Calculated properties

With ωB97M-V//r2SCAN+rVV10, we obtain for the reaction C5H9O2* + H* → tBuCOOH at a full inhibitor layer of pivalic acid (bound by tBuCOOH + NH2* → C5H9O2* + NH3; 3.4 per nm²) on a-Si₃N₄ surface bearing 4.3 NH₂ groups and 4.3 NH groups per nm² (1.16 nm² cell) (remark: r2SCAN+rVV10 missed its lab check on layers' densities and losses; its edge-sharing tetrahedra may be unusually reactive; one patch of a glass that a learned potential made; the slab has a lower form) an energy change of reaction, with the products still adsorbed of 1.69 eV, an energy of reaction to the separated products of 4.08 eV and an energy of desorption of the volatile product of 2.39 eV.
With ωB97M-V/SMD//B3LYP-D4, we obtain for the second transition state in the aqueous cleavage of the Si-Si bond of Si(OSiH3)(SiH3)2-SiH3 (a cluster model of silicon under its native oxide) by water (3 further explicit waters, in pure water, associative path; at this point: Si-Si breaks) a bond order (Wiberg) of the Si–Si linkage to the departing fragment of 0.10, an IAO partial charge of the central Si of 1.03 e and a charge of the departing Si atom in the intrinsic atomic orbital basis of -0.25 e.
With PBEsol on HSE06 geometries, we obtain for Ni on the Zn site in wurtzite ZnO (charge +1, spin 3/2, about C3v symmetry, nucleus: Zn with 4 O at 1.96 to 2.03 Å, 3.22 Å from the atom with the most spin, mean of 3 alike) (remark: the isotropic part lacks core polarization) an isotropic part of the zinc-67 hyperfine coupling of -0.67 MHz and an axial component (A∥ − A_iso)/2 of the ⁶⁷Zn hyperfine tensor of 0.38 MHz.
Calculations on the formation of the Ge(NH₂)₃⁺/NH₂⁻ ion pair in electron collisions with free Ge(NH₂)₄ molecules with ωB97M-V//ωB97X-D3(BJ) (remark: not checked against measurements) yield a reaction threshold energy from thermochemistry at 0 K of 9.12 eV.
With r2SCAN+rVV10, we obtain for antipolar orthorhombic (Pbca) Hf0.5Zr0.5O2 with Mg on 3.12% of the cation sites and compensating vacancies on 1.56% of the O sites (clamped to the polar phase's (001) plane at -3% biaxial strain, in its own lowest orientation, one quasi-random Zr16Hf15MgO63 cell) an effective coordination number (ECN) of O of 3.4 and a d_mean(O), bond length of 2.128 Å.
With HSE06 ΔSCF on r2SCAN geometries, we obtain for a Ga atom (neighbours O at 1.83, 1.83 and 1.84 Å; H at 1.63 Å; nearest metal Ga at 2.79 Å; 1.63 Å from the defect) at an O vacancy holding one H (charge +1; as H on metal; the missing O was bonded to 2 Ga and 2 Zn; nearest metals Ga at 1.8 Å, Zn at 2.0 Å, Ga at 2.5 Å, Zn at 2.7 Å and Zn at 2.9 Å) in amorphous gallium zinc oxide with an atomic Ga:Zn ratio of 1:1 (remark: not checked against measurements; a learned potential made the glass; without the cell's charged background, about 0.2 eV higher per unit of positive charge) a Ga 2p core-level binding energy shift relative to the Ga average in the defect-free film of 0.05 eV.
With PBEsol ΔSCF on r2SCAN+rVV10 geometries, we obtain for a Br atom (in Br3Si; bonded to Si, and to Al of the surface) of reacted SiBr4 (split into Br3Si (on Al and Ni) and Br (on Al and Ni)) on bare NiAl (110) substrate (coverage 1.08 per nm²) (remark: its lab check passed, but had no case like this; other products may be lower) a binding energy of the Br 3d5/2 photoemission line (zero at the Fermi level, calibrated using one measured line) of 69.33 eV.
Calculations on interstitial H in amorphous InGaZnO4 of low density (5.53 g/cm³) (charge +1, as a hydroxyl whose O is bonded to Zn at 2.05 Å, In at 2.16 Å, In at 2.57 Å, with the next O 2.24 Å from H) with r2SCAN (remark: a learned potential made the glass; this method's wavenumbers just missed their lab check) yield a harmonic O-H stretching frequency of 3716 cm-1, an oxygen–hydrogen bond length of 0.968 Å and a net charge on H by Bader partitioning of 0.57 e.
With r2SCAN, we obtain for fcc Al (remark: not checked against measurements) a product of bulk resistivity and electron mean free path, ρ₀λ, for constant mean free path of 5.31 ×10⁻¹⁶ Ω m².
Calculations on the reaction Al* + 3 F* + SiI4(g) → Al vacancy + AlF2I(g) + SiFI3(g) at a top Al atom (originally bonded to 5 F) on AlF₃ in the amorphous phase (1.39 nm² cell) with RPBE//r2SCAN+rVV10 (remark: r2SCAN+rVV10 missed its lab check on which materials etch; one site of one small amorphous model) yield a ΔE_overall per atom removed of 2.22 eV.
Calculations on the C-C pair (C_Si–Cᵢ) in 4H-SiC (4H polytype, charge +1, Cs symmetry, local vibrational mode: the 3rd highest of 7) with r2SCAN yield a wave number within the harmonic approximation of 1066 cm-1 and a wavenumber ν̃ in the harmonic approximation with both defect C atoms labelled with C-13 instead of C-12 of 1043 cm-1.
Calculations on the reaction RhH(PF₃)₂(g) → RhH(PF₃)(g) + PF₃(g) with B2GP-PLYP-D3(BJ)//ωB97X-D3(BJ) (remark: not checked against measurements) yield a 0 K bond dissociation energy of 1.62 eV.
Calculations on an adsorbed Mo monomer on Ru(0001) stretched biaxially by 3% with RPBE (remark: the same calculation in r2SCAN+rVV10 missed its lab check on metal adatoms) yield an adsorption energy referenced to the isolated gas-phase atom (negative if bound) of -4.989 eV.
Calculations on O trapped at a vacancy of Al in Ru₂Al₃ (I4/mmm) (the lowest of the inequivalent Al sites, O next to 4 Al and 1 Ru, one Ru atom moved from its own site to a site of Al, including the vacancy's formation, O taken from H2O with release of H2, removed Al referred to the pure element) with r2SCAN (remark: not checked against measurements) yield a solution energy without ZPE correction of 3.39 eV and a zero-point-corrected energy of solution ΔE_sol of 3.17 eV.
Calculations on an O atom (bonded to 3 Ga; 3.58 Å from the defect) at an O vacancy holding two H (charge 0; as two H on metals; the missing O was bonded to 3 Ga; nearest metals Ga at 1.8 Å, Ga at 2.0 Å, Ga at 2.4 Å, Ga at 2.8 Å and Zn at 3.2 Å) in amorphous oxide with a metal composition of In:Ga:Zn = 1:4:1 with r2SCAN (remark: such values missed their lab check; a learned potential made the glass) yield a ¹⁷O C_Q of 5.47 MHz and a quadrupolar asymmetry parameter ηQ of 0.50.
Calculations on interstitial carbon near the interfaces of SiO₂ on the polar basal faces of 4H-SiC (0.6 Å into the amorphous SiO2 from interface 2, the C face, (000-1), of 4H-SiC against SiO2, bonded to 1 C + 2 O at charge +2, bonded to 1 C + 1 H + 1 O + 1 Si at charge -2) with HISS (remark: one site in one model; shallow levels aren't counted; includes a wider rearrangement of the stack) yield a q(EF = E_VBM), 4H-SiC of 2 e and a defect charge state with the Fermi level at the conduction band edge of 4H-SiC of 0.00 e.
With r2SCAN-D4//ωB97X-D3(BJ), we obtain for the gas-phase DEA pathway from CF₃CF₂CH₃ to the fragment anion CH₃⁻ and its neutral counterpart C₂F₅ (parent molecule: 1,1,1,2,2-pentafluoropropane) (remark: not checked against measurements) a reaction threshold energy from thermochemistry at 0 K of 4.00 eV.
With r2SCAN, we obtain for a Zn atom (neighbours O at 1.93, 1.94 and 2.04 Å; H at 1.59 Å; nearest metal Zn at 2.64 Å; 1.59 Å from the defect) at an O vacancy holding two H (charge 0; as two H on metals; the missing O was bonded to 2 In and 2 Zn; nearest metals Zn at 1.9 Å, Zn at 2.3 Å, In at 2.4 Å, In at 2.6 Å and Zn at 2.7 Å) in amorphous In-Zn oxide (In:Zn = 1:3) (remark: not checked against measurements; a learned potential made the glass; includes a lasting rearrangement of the glass; with the core hole its sign may differ) a Zn 1s XPS binding energy shift (initial-state approximation) referenced to the mean of all Zn sites in the defect-free film of 0.62 eV and an initial-state zinc 1s core-electron binding energy minus that of the same atom without the defect of 0.60 eV.
With transition-state theory on r2SCAN-D4//PBE0-D3(BJ), we obtain for the gas-phase reaction Mg(NHMe)2 → MgH(NHMe) + HN=CH2 (remark: not checked against measurements; the saddle lies below the separated products) a log10 of the first-order rate coefficient at the high-pressure limit, in s⁻¹, at 200 °C of -0.4, a log10 of the first-order rate coefficient at the high-pressure limit, in s⁻¹, at 300 °C of 2.0 and a log10 of the first-order rate coefficient at the high-pressure limit, in s⁻¹, at 400 °C of 3.7.
Calculations on interstitial O in an Ru(0001)-electroded amorphous SiO₂ stack with an areal O excess of 1.1 nm⁻² (1.2 Å from the electrode's outer plane at interface 1, 10.5×10¹³ per cm²) with HSE06 (remark: one site in one model; only metastable here; run without spin; only its sign was checked against measurements) yield an electron barrier shift (positive for an increase in effective work function) of 0.15 eV.
With transition-state theory on r2SCAN+rVV10 with PBEsol's prefactor, we obtain for a single Ir adatom at an A-type step on Ir(111) with Ru in every other edge site (remark: this method missed its lab check on barriers; the slab's magnetism may be an artefact; the added element's arrangement is assumed) a rate constant k(25 °C) per path for terrace hops of 360000 s⁻¹, a rate constant k(100 °C) per path for terrace hops of 8.9e+06 s⁻¹, a rate constant k(250 °C) per path for terrace hops of 3.4e+08 s⁻¹ and a rate constant k(400 °C) per path for terrace hops of 2.6e+09 s⁻¹.
With HSE06, we obtain for the vacancy-F pair (V_Si–Fᵢ) in zinc-blende SiGe (F4̄3m) (an ordered alloy, net spin 0 μB at charge +1 and 1 μB at charge 0) (remark: the same atoms are lower as another defect; such values missed their lab check) a lattice relaxation energy in charge state +1, starting from the relaxed structure of charge state 0 of 0.19 eV, a HR factor, q = +1, starting at the q = 0 geometry of 16, an effective mode energy in charge state +1, one-dimensional +1/0 configuration coordinate of 12 meV, a lattice relaxation energy in charge state 0, starting from the relaxed structure of charge state +1 of 0.14 eV, a HR factor, q = 0, starting at the q = +1 geometry of 12 and an effective mode energy in charge state 0, one-dimensional +1/0 configuration coordinate of 12 meV.
With PBEsol, we obtain for wurtzite-type GaN with magnesium substituted on 8.33% and titanium on 8.33% of the cation sites ((0001) film at -2% biaxial strain, one quasi-random Ga40Mg4Ti4N48 cell) (remark: not checked against measurements) a clamped static relative permittivity perpendicular to the c axis of 10.37 and a static dielectric constant along c at fixed strain of 12.20.
Calculations on thermal ALD of CoSi2 on Si-terminated CoSi2(111) from CoCp(CO)2, then SiH4 (doses: 10 Pa for 2 s then 100 Pa for 10 s, with 5 s purges) with a mean-field microkinetic model on RPBE//rev-vdW-DF2 (worse than guessing on published processes) (remark: this model missed its lab check; growth from the precursor alone may be false; the model has no sink for the precursor's carbon, so any that stays limits growth; no growth of CoSi2; that may be false, as this functional puts deposition too far uphill) yield a net GPC (Co, 200 °C) of 0.00 atoms/nm², a net GPC (Si, 200 °C) of 0.00 atoms/nm², a net GPC (Co, 300 °C) of 0.00 atoms/nm², a net GPC (Si, 300 °C) of 0.00 atoms/nm², a net GPC (Co, 400 °C) of 0.00 atoms/nm² and a net GPC (Si, 400 °C) of 0.00 atoms/nm².
With r2SCAN + Boltzmann transport with a constant mean free path, we obtain for L12 Al₃Lu (r2SCAN structure) (remark: this method missed its lab check) a single-band carrier concentration at 295 K from the absolute value of the mean RH of 7.06 ×10²² cm⁻³ and a Hall-effect mobility at 295 K per nm of carrier mean free path of 0.667 cm² V⁻¹ s⁻¹.
With HSE06+rVV10 on r2SCAN+rVV10 geometries, we obtain for single Ir atom on free-standing ML 1T-HfS₂ with a top-bottom S vacancy pair at the shortest possible separation (where it lands, in a periodic sheet of 46 atoms) (remark: the spin state depends on the k-mesh) an E_HOMO − E_vac (atom side) of -5.05 eV and a LUMO energy relative to the vacuum level on the atom's side of -4.70 eV.
Calculations on La–Ge co-doped polar o-phase ZrO₂ (Pca2_1) with La on 6.25% and Ge on 3.12% of cation sites, compensated by vacancies on 1.56% of O sites (stress-free, one quasi-random Zr29La2GeO63 cell, uniform polarization reversal with the polar and spacer layers swapping roles) with HSE06 on r2SCAN+rVV10 geometries (remark: includes an atom's hop to another site) yield a calculated bandgap (at the transition state) of 5.45 eV.
Calculations on the fcc Rh(111) / B20 CoSi(001) junction (listed from the bottom up, matched at 15:5 surface cells, strained by up to 1.6%, each crystal's close-packed rows turned from the last one's by 3°) with PBEsol (remark: the same calculation in r2SCAN missed its lab check; an idealized interface) yield a Rh/CoSi work of adhesion, Rh lower and CoSi upper of 3.96 J/m².
Calculations on aqueous [Al(C2F3O2)(H2O)5]²⁺ (octahedral, singlet, ligand bound by 1 carboxyl O; ligand, in any protonation state: trifluoroacetate) with B3LYP-D4/C-PCM with 12 explicit outer waters yield a ⟨r(Al–O_carboxyl)⟩ of 1.917 Å, a mean aluminum–oxygen distance for inner-sphere water ligands of 1.905 Å, a number of solute–H···OH₂ hydrogen bonds to the outer waters of 9 and a number of H-bonds accepted by the solute from the outer waters of 1.
With r2SCAN+rVV10, we obtain for atomic N adsorbed on fluorinated bixbyite In2O3(111), with 3.4 bridging F per nm² (coverage 0.56 per nm²) (remark: not checked against measurements; the gap nearly closes, so it's sensitive to the cell and method; a bond of the surface opens) an adsorbate binding energy Eb (more negative = stronger binding) of -1.69 eV and an Ead referenced to 0.5 N₂ of 3.10 eV.
With RPBE//rev-vdW-DF2, we obtain for Mo(NH₂)F₅* dissociation to MoF₅* + NH₂* on β-Mo₂N(001) (Mo/N termination) (remark: this method puts whole depositions too far uphill) a surface reaction energy ΔE, each adsorbate in its own cell of -1.53 eV.
Calculations on the gas-phase reaction HfCpCl3 + SiH(NH2)3 → HfHCpCl2 + SiCl(NH2)3 (second reactant: a molecular model of a hydride on nitride; surface modeled: silicon nitride) with ωB97M-V//ωB97X-D3(BJ) (remark: not checked against measurements) yield a molar reaction enthalpy ΔrH at T = 298 K of 70.7 kJ/mol, a ΔG of reaction at 100 °C and 1 bar of 72.1 kJ/mol, a ΔG of reaction at 200 °C and 1 bar of 72.3 kJ/mol, a ΔG of reaction at 300 °C and 1 bar of 72.4 kJ/mol and a ΔG of reaction at 400 °C and 1 bar of 72.5 kJ/mol.